Calculated properties

formula; system; theory; remark; result
hydroxylated α-cristobalite SiO2(101) (single silanols, 4.9 OH/nm²); "band of the bend of OH bonded to Si (the 3rd highest in wavenumber of 3 such; 3 modes per cell) at the reacting site before the step Hf-O-H* + HfCl4 → Hf-O-HfCl3* + HCl (earlier: HfCl4 binds at O-H and loses Cl as HCl, then H2O replaces the grafted group's Cl with OH, releasing HCl (three times)), cell covering 1.6 square nanometres"; rev-vdW-DF2; "such values missed their lab check in r2SCAN+rVV10; less sure, as it couples to atoms that were held"; intensity-weighted band center in the harmonic approximation 887 cm^-1
otherwise H-terminated Si(001)-2×1; "band of the Si-H stretch of SiH bonded to Cl and two Si (one mode per cell) at the reacting site before the step Cl* + H* → HCl(g) (with one atom from each of two neighbouring top atoms that aren't dimerised (SiH-Cl and SiH-H); each site atom also has an outer H), cell covering 2.4 square nanometres"; rev-vdW-DF2; -; harmonic vibrational wavenumber ν̃ 2087 cm^-1